First-principles data

| compound | system | functional | remark | quadrupole coupling constant C<sub>Q</sub>(²⁷Al) [MHz] | site spin magnetisation (Voronoi-cell integration) [electrons] |
|---|---|---|---|---|---|
| alpha-alumina | P<sub>Al</sub>, charge +1, spin 1/2, about C3 symmetry, nucleus: Al with 6 O at 1.84 to 1.96 Å, 3.17 Å from the atom with the most spin, mean of 3 alike | r2SCAN on HSE06 geometries | this charge is never the stable one | 4.26 | 0.002 |
| wurtzite aluminum nitride | Vac<sub>N</sub>, charge -2, spin 1/2, about Cs symmetry, nucleus: Al with 4 N at 1.87 to 1.91 Å, 3.35 Å from the atom with the most spin, mean of 2 alike | PBEsol on HSE06 geometries | - | -3.34 | 0.006 |